Simulation summary

bare silicon (001) surface with a 2×1 reconstruction, band of the wag of SiH2 bonded to two Si (mixed with the twist of SiH2 bonded to two Si; one mode per cell) at the reacting site after the step Si2H6(g) → Si2H5* + H* (at the two atoms of one dimer (bare Si and bare Si)), 2.4 nm² per periodic cell
functional: r2SCAN+rVV10
remark: the product may have lower forms
harmonic frequency ω: 647 cm^-1

SiO$_2$(101) (α-cristobalite) terminated by 2.4 OH and 2.4 trimethylsilyloxy groups per nm², band of the antisymmetric deformation of CH3 bonded to Si (24 modes per cell), 1.6 nm² per periodic cell
functional: r2SCAN+rVV10
remark: such values missed their lab check in r2SCAN+rVV10; one of several forms of this termination
harmonic freq. (intensity-weighted avg.): 1450 cm^-1
harmonic wavenumber ν̃ of the deuterated analogue (D instead of H): 1046 cm^-1